α-Al2O3 [R-3c], interstitial Si, charge +2 / PBEsol (partly with r2SCAN force constants) + T-matrix (remark: not checked against measurements; the defect's scattering is probably a little low; a charged defect's resonance can depend on the cell's size) / frequency of the lowest phonon-scattering resonance, sharp or broad, determined from scattering phase shifts 4.8 THz
diamond cubic Si [Fd-3m], vacancy on Si's site, charge +2 / r2SCAN + T-matrix (remark: not checked against measurements; the change in the bonds probably reaches beyond the atoms calculated; a lower structure may have been missed; this charge state may not be the stable one; rough, as an atom is too loosely held to be harmonic; sensitive to a small gap between the defect's levels) / frequency of the lowest phonon-scattering resonance, sharp or broad, determined from scattering phase shifts 2.3 THz
4H-carborundum, Mn substitutional on Si, 4H, site Si_k, q = -1, 2S = 4 / HSE06 (partly with r2SCAN force constants) + T-matrix (remark: not checked against measurements; the defect's scattering is probably a little low; a charged defect's resonance can depend on the cell's size; leaves out scattering by the defect's spin or reorientation; rough, as its electronic state depends on the k-points) / frequency of the lowest phonon-scattering resonance, sharp or broad, determined from scattering phase shifts 5.0 THz
magnesium monoxide [Fm$\bar{3}$m, #225], As substitutional on O, defect charge +1, spin magnetic moment 2 μ$_{B}$ / r2SCAN + T-matrix (remark: not checked against measurements; the defect's scattering is probably a little low; a charged defect's resonance can depend on the cell's size; leaves out scattering by the defect's spin or reorientation) / frequency of the lowest phonon-scattering resonance, sharp or broad, determined from scattering phase shifts 3.9 THz